rhombohedral As3 Bi1 (space group R-3m) by r²SCAN+rVV10 → Bi 6s partial density of states at the Fermi level per eV per Bi atom 0.019, Bi 6p partial density of states at the Fermi level per eV per Bi atom 0.15, As 4s partial density of states at the Fermi level per eV per As atom 0.022, As 4p partial density of states at the Fermi level per eV per As atom 0.079